Calculated properties

| compound | case | method | average dynamical charge of Y, Born (transverse) [e] | average dynamical charge of Hf, Born (transverse) [e] | average dynamical charge of Zr, Born (transverse) [e] | average dynamical charge of O, Born (transverse) [e] | average dynamical charge of F, Born (transverse) [e] |
|---|---|---|---|---|---|---|---|
| monoclinic (P21/c) Hf0.5Zr0.5O2 with Y on 6.25% of the cation sites and F on 3.12% of the anion sites | stress-free, one quasi-random Hf15Zr15Y2O62F2 cell | r2SCAN+rVV10 | 3.98 | 5.15 | 5.22 | -2.59 | -1.53 |